r2SCAN meta-GGA predicts that InP (F-43m) with Mn on 3.12% of the In sites (6.1×10²⁰ cm⁻³) (periodic array of neutral dopants, at the undoped r2SCAN+rVV10 lattice, site symmetry -43m) (remark: not checked against measurements) has a mean Mn nearest-neighbour bond length of 2.427 Å, an off-site displacement of the manganese atom of 0.00 Å, a total magnetization per dopant atom of 4 μ_B, an average nearest-neighbor distance of the replaced atom in the undoped crystal of 2.549 Å, an average linear lattice strain if the cell were allowed to relax of -0.201 % and a lattice strain Δa/a_0 normalised by the number of dopant atoms per unit volume of -3.28 Å3.